Simulation summary

1. Mo(cyclo[CCHCHCHCH])(CO)2(NO) on Mo(321): optB88-vdW//rev-vdW-DF2 (remark: the same calculation in rev-vdW-DF2 missed its lab check) formation energy relative to Mo(s), CH4(g), H2O(g), NH3(g) and H2(g) 5.72 eV